Simulation summary

When C4H2N3O4Rb [P21/c] is calculated with r²SCAN+rVV10, the shortest N–H distance is 1.04 Å, the shortest O–H distance is 1.04 Å, the shortest C–O distance is 1.22 Å, the shortest N–N distance is 1.31 Å, the shortest C–N distance is 1.34 Å and the shortest Rb–O distance is 2.90 Å.
When Ir3MgLa2Ge4 [P-4m2] is calculated with r2SCAN meta-GGA, the shortest Ir–Ge distance is 2.46 Å, the shortest Mg–Ge distance is 2.63 Å and the shortest La–Ge distance is 3.28 Å.
We ran r²SCAN+U on NpBi2O6 [Pnnm] and found that its shortest Np–O distance is 1.84 Å and its shortest Bi–O distance is 2.15 Å.
We ran r²SCAN+rVV10 on GeIBr [P3m1] and found that its shortest Ge–Br distance is 2.84 Å and its shortest Ge–I distance is 2.98 Å.
When Sc5Gd3O12 [Ia-3d] is calculated with r2SCAN meta-GGA, the shortest Sc–O distance is 1.96 Å and the shortest Gd–O distance is 2.43 Å.
When InPd8Ge2 [C2/m] is calculated with r2SCAN meta-GGA, the shortest Pd–Ge distance is 2.42 Å and the shortest Pd–In distance is 2.66 Å.
We ran r2SCAN meta-GGA on Cr3MnMg2S8 [R-3m] and found that its shortest Cr–S distance is 2.42 Å, its shortest Mg–S distance is 2.42 Å and its shortest Mn–S distance is 2.46 Å.
We ran r²SCAN+U on CrHgF5 [C2/c] and found that its shortest Cr–F distance is 1.89 Å and its shortest Hg–F distance is 2.17 Å.
When AlLiBr4 [I-4] is calculated with r²SCAN+rVV10, the shortest Al–Br distance is 2.32 Å and the shortest Li–Br distance is 2.52 Å.
We ran r²SCAN+U on ZnNiTe3O8 [C2] and found that its shortest Te–O distance is 1.88 Å, its shortest Zn–O distance is 2.00 Å and its shortest Ni–O distance is 2.02 Å.
When CrRh2Sb [I4/mmm] is calculated with r2SCAN meta-GGA, the shortest Rh–Cr distance is 2.74 Å and the shortest Rh–Sb distance is 2.74 Å.
We ran r²SCAN+rVV10 on TlZnBr3 [P1] and found that its shortest Zn–Br distance is 2.35 Å and its shortest Tl–Br distance is 3.26 Å.
We ran r2SCAN meta-GGA on SnPd7Sb2 [I4/mmm] and found that its shortest Pd–Sb distance is 2.66 Å, its shortest Pd–Pd distance is 2.83 Å and its shortest Pd–Sn distance is 2.83 Å.
When KNpGeO5 [C2/c] is calculated with r²SCAN+U, the shortest Ge–O distance is 1.76 Å, the shortest Np–O distance is 2.07 Å and the shortest K–O distance is 2.60 Å.
We ran r2SCAN meta-GGA on ZrInNiSe3 [P21/m] and found that its shortest Ni–Se distance is 2.37 Å, its shortest Zr–Se distance is 2.64 Å and its shortest In–Se distance is 3.13 Å.
When GaIrNb2 [Pmmm] is calculated with r2SCAN meta-GGA, the shortest Nb–Nb distance is 2.71 Å and the shortest Ir–Ga distance is 2.76 Å.
When Ti5Rh6Pd [Immm] is calculated with r2SCAN meta-GGA, the shortest Ti–Rh distance is 2.55 Å and the shortest Ti–Pd distance is 2.74 Å.
We ran r²SCAN+rVV10 on Zr2LiK3Te6 [C2/m] and found that its shortest Zr–Te distance is 2.92 Å, its shortest Li–Te distance is 3.02 Å and its shortest K–Te distance is 3.40 Å.
We ran r2SCAN meta-GGA on Ca8InAl2 [Immm] and found that its shortest Ca–Al distance is 3.29 Å, its shortest Ca–In distance is 3.34 Å and its shortest Ca–Ca distance is 3.43 Å.
When ZrURbTe5 [Pmma] is calculated with r²SCAN+rVV10, the shortest Zr–Te distance is 2.89 Å, the shortest U–Te distance is 3.12 Å, the shortest Te–Te distance is 3.14 Å and the shortest Rb–Te distance is 3.86 Å.
When CuNi2 [I4/mmm] is calculated with r2SCAN meta-GGA, the shortest Ni–Ni distance is 2.42 Å and the shortest Cu–Cu distance is 2.48 Å.
When Pt7Ag5 [Pmm2] is calculated with r2SCAN meta-GGA, the shortest Ag–Ag distance is 2.72 Å and the shortest Pt–Pt distance is 2.76 Å.
When NaLuS2O8 [P21/m] is calculated with r2SCAN meta-GGA, the shortest S–O distance is 1.45 Å, the shortest Lu–O distance is 2.22 Å and the shortest Na–O distance is 2.26 Å.
When PtRh5Sc6 [Cmmm] is calculated with r2SCAN meta-GGA, the shortest Sc–Rh distance is 2.78 Å and the shortest Sc–Pt distance is 2.80 Å.